CsCa2InCl6 (cesium calcium indium chloride) (R3, no. 146) | MACE-MPA-0 (machine-learned potential) | shear modulus (Hill average) 9.55 GPa | Young's modulus (Hill average) 25.10 GPa | elastic constant C11 35.60 GPa | elastic constant C12 18.61 GPa | elastic constant C13 16.36 GPa | elastic constant C33 29.58 GPa
Ru-Al compound Ru2Al3 (I4/mmm, no. 139), -1.5% biaxial strain in the (110) plane | DFT-HSE06 | lowest optical phonon at the zone centre (negative if imaginary) 147.6 cm⁻¹
B4PAsSb2 (R3m) | DFT-r2SCAN | formation energy 0.13 eV/atom
La2NCl (R-3m, no. 166) | DFT-PBEsol | density of states within about 0.2 eV of the Fermi level 0.320 states/eV per atom | mean Fermi velocity 4.033 10⁵ m/s | shear modulus (Hill average) 41.40 GPa | Young's modulus (Hill average) 106.0 GPa | elastic constant C11 137.4 GPa | elastic constant C12 45.70 GPa